Simulation summary

According to DFT-LDA, triclinic AlBr4Ni3Te4 in P1 (remark: doubtful: it includes the strain energy of another functional's geometry) has a ΔH_mix relative to NiTeBr (C2/m) and AlTeBr (C2/m) of 5.753 meV per atom. According to r2SCAN+D3(BJ), triclinic Al3Br4NiTe4 in P1 (remark: doubtful: it includes the strain energy of another functional's geometry) has a ΔH_mix relative to NiTeBr (C2/m) and AlTeBr (C2/m) of 55.29 meV per atom.